Calculations on the (112) surface plane of La4Zn2O (I4/mmm) with r2SCAN+rVV10 yield a specific surface energy of 1.1 J/m2. With r2SCAN meta-GGA, we obtain for the (101) surface plane of CuAl2-type Ta2Ni (I4/mcm) (no spin) a specific surface energy of 3.0 J/m2. Calculations on AgAuO2 (P21/c) with HSE06 hybrid DFT yield a theoretical band gap Eg of 1.9 eV. With HSE06 hybrid DFT, we obtain for CaSi(BO3)2 (R-3) a net magnetization of 0.0 μB/atom. With r2SCAN meta-GGA, we obtain for a neutral Te vacancy in CuNi2Te4 (Fd-3m) a vacancy-induced change in total magnetic moment of 0.00 Bohr magnetons. With r2SCAN+rVV10, we obtain for Hf3SnO8 (P-1) a net magnetization of 0.0 μB/atom. Calculations on interstitial O in orthorhombic perovskite lanthanum yttrium oxide with the study of a defect (r2SCAN, against HSE06's band edges) yield a mid-gap defect formation energy in the most favourable chemical-potential limit of -0.33 eV and a formation energy of the interstitial with the Fermi level at midgap, referenced to the pure element of -1.43 eV. With r2SCAN+rVV10, we obtain for Na6ZnO4 (P63mc) an atomic volume of 13 Å3/atom. With r2SCAN+rVV10, we obtain for Sr2Bi2Te5 (P-3m1) a G-modulus of 20 GPa and a modulus of elasticity in tension of 49 GPa. Calculations on a neutral Cu vacancy in CuCd2GaTe4 (I-42m) (Cu-rich) with r2SCAN meta-GGA yield a formation enthalpy of 0.4 eV. With r2SCAN+rVV10, we obtain for CuCd2InS4 (I-42m) an atomic volume of 23 Å3/atom. With r2SCAN meta-GGA, we obtain for the (30-31) surface plane of ErAgPb (P-62m) a specific surface energy of 1.0 J/m2.